Computed values

TaVCo (P4/nbm)
functional: r2SCAN+rVV10
density of states within about 0.4 eV of the Fermi energy: 1.008 states/eV per atom

Zr3Ti3Sn2Si (P-62m), substitutional Mo impurity at the Zr site, substituted fraction x = 1/9
functional: DFT (PBEsol)
density of states within about 0.4 eV of the Fermi energy: 0.588 states/eV per atom

Ta3MoS6Se2 (Imm2), neutral N interstitial defect, 24 atoms per supercell
functional: DFT (r2SCAN)
density of states within about 0.4 eV of the Fermi energy: 0.310 states/eV per atom

RuRh2Al3 (P4/mmm), neutral B interstitial defect, 24 atoms per supercell
functional: optB86b-vdW
density of states within about 0.4 eV of the Fermi energy: 0.258 states/eV per atom